Ce5P4S [Immm] by PET-OMat-S (machine-learned potential) -> bulk modulus B_0 69 GPa
lanthanum palladium gallium silicide LaPdGa2Si [I4mm] by PBEsol -> N(E) within ~0.2 eV of E_F 0.329 states/eV per atom